First-principles data

Within r2SCAN meta-GGA, the (111) surface of CoNi3Si8 (space group Pm-3m) (ending in 4 Si over CoNi3) is found to have an outward relaxation of surface Si atoms relative to the slab center of -0.10 Å.
a VTi$_2$O$_5$(1 0 0) slab (space group C2/c, No. 15) (VO termination above O, from the bulk band edges) was studied in r²SCAN+U, where its ionisation energy equals 3.88 eV.
a RhNi$_4$La(1 1 0) slab (space group Cmmm, No. 65) (a half-occupied layer of LaNi termination above Ni) was studied in r2SCAN meta-GGA, where its vacuum work function equals 2.77 eV.
Within r2SCAN meta-GGA, a Cu$_2$Ca$_3$O$_4$Cl$_2$(0 0 1) slab (space group I4/mmm, No. 139) (Cl termination above Ca) is found to have a sphere-integrated magnetic moment of the topmost copper atoms of 0.49 μB.
Within r²SCAN+rVV10, alpha-technetium trichloride is found to have a formation enthalpy of -0.98 eV atom⁻¹.
Within r2SCAN meta-GGA, a BiLuO$_4$(0 2 1) slab (space group C2/c, No. 15) (a half-occupied layer of O termination above a half-occupied layer of O and O, from the bulk band edges) is found to have a CBM depth below vacuum of 5.60 eV.
a PbPdPr(10$\bar{1}$0) slab (space group P$\bar{6}$2m, No. 189) (Pr termination above Pd) was studied in r2SCAN meta-GGA, where its mean in-plane tensile surface stress equals 1.1 N/m.
an AuLa$_2$(1 0 1) slab (space group Pnma, No. 62) (a half-occupied layer of La termination above La) was studied in r2SCAN meta-GGA, where its vacuum work function equals 2.83 eV.
A randomly mixed alloy of CaMn$_{0.5}$Mo$_{0.5}$O$_3$ (space group Pnma, No. 62) was studied in r²SCAN+U, where its mean magnitude of m$_s$(Mn) inside atomic spheres equals 3.34 μB and its mean magnitude of m$_s$(Mo) inside atomic spheres equals 0.39 μB.
Se-site Cl in Rb$_2$Se$_2$ (space group P$\bar{6}$2m, No. 189) (4h site at (1/3, 2/3, 0.2), under growth conditions most favorable to the defect) was studied in r²SCAN+rVV10 with HSE06 band edges, where its E$_{form}$ at the VBM (q = +1) equals 0.57 eV, its E$_{form}$ at the VBM (q = 0) equals 0.59 eV and its E$_{form}$ at the VBM (q = -1) equals 1.63 eV.
Within r2SCAN meta-GGA, a Sn$_2$La$_5$O$_{12}$(0 0 1) slab (space group C2/m, No. 12) (a half-occupied layer of La termination above 2 O and La) is found to have a mean in-plane tensile surface stress of 0.8 N/m.
Within HSE06 hybrid DFT, Se-site F in ZnCd$_3$Se$_4$ (space group P$\bar{4}$3m, No. 215) is found to have a (0/+) charge transition level above the VBM of 1.68 eV and a (0/+) charge transition level below the CBM of 0.02 eV.
Within r2SCAN meta-GGA, a ZnAg$_4$La$_5$(1 0 0) slab (space group P4/mmm, No. 123) (Ag$_4$Zn termination above 5 La) is found to have a vacuum work function of 4.03 eV.
Within HSE06 hybrid DFT, a Ba$_3$Se$_4$I$_2$(1 1 0) slab (space group C2/c, No. 15) (Ba termination above Se and I, from the bulk band edges) is found to have an ionisation energy of 4.49 eV.
The (11-20) surface of Tb6FeSb2 (space group P-62m) (ending in 2 Tb over FeSb2) was studied in r²SCAN+rVV10, where its vacuum work function equals 3.14 eV.
Mg6TiO8 (space group Fm-3m) was studied in r²SCAN with HSE06 band edges (remark: only lower bounds), where its p-type limit of E$_F$ − E$_V$ equals 2.49 eV and its n-type pinning energy below the conduction band minimum equals 0.35 eV.
a Ni$_2$Te$_3$O$_8$(1 1 0) slab (space group C2/c, No. 15) (O termination above Ni) was studied in r²SCAN+U, where its surface energy equals 0.44 J m⁻².
Within r2SCAN meta-GGA, a Ge$_4$Se$_3$S(1 0 0) slab (space group Pmn2$_1$, No. 31) (Ge$_2$Se$_2$ termination above Ge$_2$SeS and, on the other side, Ge$_2$SeS termination above Ge$_2$Se$_2$) is found to have an avg. surface energy γ$_s$ of 0.094 J m⁻² and a mean direction-averaged surface stress (tensile positive) of 0.2 N/m.
Within HSE06 hybrid DFT, N on Si's site next to Zn on Si's site in diamond cubic Si (space group Fd-3m) (remark: shallow levels aren't counted) is found to have a most positive stable net charge of 0 e and a minimum stable charge of -1 e.
The N self-interstitial in Li$_3$AlN$_2$ (lithium aluminum nitride) (space group Ia$\bar{3}$, No. 206) was studied in r²SCAN with HSE06 band edges, where its FWHM at 300 K of the luminescence from electron capture by a centre of charge 0 equals 0.61 eV.
CoFeS2 (space group Aem2) was studied in HSE06 hybrid DFT, where its calculated E$_g$ (monolayer) equals 1.99 eV.
Within r²SCAN with HSE06 band edges, an Al-site vacancy in monoclinic aluminum niobate (space group C2/m, No. 12) (remark: further charges may be stable) is found to have an E$_{ZPL}$ (electron capture, initial charge -2) of 2.36 eV, a relaxation energy for electron capture in charge state -2 of 1.13 eV, an average vibrational quantum for electron capture by a centre of charge -2 of 65 meV, a lower bound on the Huang–Rhys factor S for electron capture in charge state -2 of 17.5, a classical electron capture barrier for charge state -2 of 0.34 eV and a peak emission energy E$_{em}$ for electron capture at charge -2 (if radiative) of 1.23 eV.
S migration by the vacancy mechanism in ZrSiS (space group P4/nmm) (path: the easiest) was studied in r²SCAN on a learned potential's paths, where its migration barrier equals 2.97 eV.
Within r2SCAN meta-GGA, a FeZnCu$_4$Ge$_2$S$_8$(1 0 2) slab (space group Amm2, No. 38) (Cu$_2$S$_2$ termination above FeGeS$_2$, from the bulk band edges) is found to have an ionisation energy of 5.30 eV.